Computed values

PBEsol gives ZrSeS in No. 115 (uniaxial strain ∥ [100]: -0.5%) an energy relative to the unstrained cell of 0.150 meV/atom and a uniaxial stress, positive in tension of -0.357 GPa.
rigid-ion Morse (force field) predicts that titanite-type CaGe2O5 in C2/c (-1.2% biaxial strain in the (100) plane) has an energy relative to the unstrained cell of 3.538 meV/atom and a mean in-plane stress, positive in tension of -4.092 GPa.
GFN1-xTB (tight binding) predicts that GaAlAs2 in No. 115 (shear strain of +3.6% between the [100] and [001] directions) has an energy relative to the unstrained cell of 3.439 meV/atom and a shear stress of 1.342 GPa.
PBEsol gives Cd4Zn2S3Te3 in No. 8 (+1% biaxial strain in (001), no Poisson relaxation) an energy relative to the unstrained cell of 1.779 meV/atom and a mean in-plane stress, positive in tension of 1.196 GPa.
PET-OMat-S (machine-learned potential) gives Mg7CdSi4 in No. 215 (shear strain of +0.75% between the [110] and [001] directions) an energy relative to the unstrained cell of 0.157 meV/atom and a shear stress of 0.310 GPa.
PET-OMAD-S (machine-learned potential) gives PbCd2STe2 in No. 44 (+1.5% biaxial strain in (001), no Poisson relaxation) an energy relative to the unstrained cell of 3.904 meV/atom and a mean in-plane stress, positive in tension of 1.158 GPa.
N12 predicts that SrPdCu4 in No. 187 (+1.5% isotropic strain within the (0001) plane) has an energy relative to the unstrained cell of 2.913 meV/atom and a mean in-plane stress, positive in tension of 2.018 GPa.
PET-MAD-S 1.6 (machine-learned potential) predicts that zincblende magnesium selenide (shear strain of +1.12% between the [001] and [110] directions) has an energy relative to the unstrained cell of 0.315 meV/atom and a shear stress of 0.313 GPa.
PBEsol gives rhombohedral perovskite BiAlO3 (uniaxial strain ∥ [11-20]: -2.4%) an energy relative to the unstrained cell of 4.888 meV/atom and a uniaxial stress, positive in tension of -5.875 GPa.
LDA gives TiSeS4 in No. 10 (-2.4% isotropic strain within the (100) plane) (remark: doubtful: it relaxed to a cell whose proportions differ from the given one's by over 8%) an energy relative to the unstrained cell of 12.00 meV/atom and a mean in-plane stress, positive in tension of -4.414 GPa.
EAM (force field) predicts that Ta7Co6 mu phase (uniaxial strain ∥ [0001]: +2%) has an energy relative to the unstrained cell of 3.375 meV/atom and a uniaxial stress, positive in tension of 3.652 GPa.
PET-OMat-S (machine-learned potential) predicts that CdO in Fm-3m (+0.8% biaxial strain in the (001) plane) has an energy relative to the unstrained cell of 0.808 meV/atom and a mean in-plane stress, positive in tension of 1.197 GPa.
MACE-MPA-0 (machine-learned potential) gives monoclinic ferric niobate in No. 13 (-2% isotropic strain within the (001) plane) an energy relative to the unstrained cell of 8.304 meV/atom and a mean in-plane stress, positive in tension of -6.028 GPa.
r²SCAN gives CsCuAs in No. 12 (-1% isotropic strain within the (100) plane) (remark: doubtful: the k-mesh, or the interpolation on it, may be too coarse) an energy relative to the unstrained cell of 1.419 meV/atom and a mean in-plane stress, positive in tension of -0.617 GPa.
MACE-MPA-0 (machine-learned potential) predicts that RhCo3Al4 in No. 123 (uniaxial strain ∥ [001]: +2.25%) has an energy relative to the unstrained cell of 3.715 meV/atom and a uniaxial stress, positive in tension of 4.253 GPa.
MEAM (force field) gives Ti (titanium) in No. 166 (uniaxial strain ∥ [1-100]: -0.8%) an energy relative to the unstrained cell of 0.443 meV/atom and a uniaxial stress, positive in tension of -1.008 GPa.